KBS₂ (potassium metathioborate) in R3̄c, rhombohedral | r2SCAN | highest polar longitudinal optical phonon frequency 930 cm-1
NaFe2(HPO4)(PO4) in P-1 | r2SCAN+U and HSE06 | highest polar longitudinal optical phonon frequency 3035 cm-1
Ba₂MgSi₂O₇ (dibarium magnesium disilicate) in C2/c, monoclinic | r2SCAN | highest polar longitudinal optical phonon frequency 1054 cm-1
CaCrLaO₆Ta in Pc, monoclinic | r2SCAN+U and HSE06 | highest polar longitudinal optical phonon frequency 762 cm-1
picromerite (K₂Mg(SO₄)₂·6H₂O) | r2SCAN | highest polar longitudinal optical phonon frequency 3528 cm-1
AgF₄Y in P4/mmm, tetragonal | r2SCAN | highest polar longitudinal optical phonon frequency 442 cm-1
BaCaCoN₂ in C2/m, monoclinic | r2SCAN and HSE06 | highest polar longitudinal optical phonon frequency 734 cm-1
Ba2PtF6 in Cmce | r2SCAN | highest polar longitudinal optical phonon frequency 564 cm-1
BaSb in P6̄2m, hexagonal | r2SCAN and r2SCAN+rVV10 | highest polar longitudinal optical phonon frequency 139 cm-1
GdIS in Pmmn, orthorhombic | r2SCAN+rVV10 and HSE06 | highest polar longitudinal optical phonon frequency 334 cm-1
Ho2S3 in P21/m | r2SCAN | highest polar longitudinal optical phonon frequency 354 cm-1
LiAlCl₄ (lithium aluminum chloride) in P2₁/c, monoclinic | r2SCAN | highest polar longitudinal optical phonon frequency 554 cm-1